crystal	system	functional	remark	C_Q (e²qQ/h) of ¹⁷O [MHz]
InGaZnO₄ (amorphous, low density, 5.53 g/cm³)	O atom (bonded to 3 In and 1 Zn at 2.06 to 2.20 Å), defect-free, melt-quenched sample 8	r2SCAN with semicore states	such values missed their lab check; a learned potential made the glass	-2.04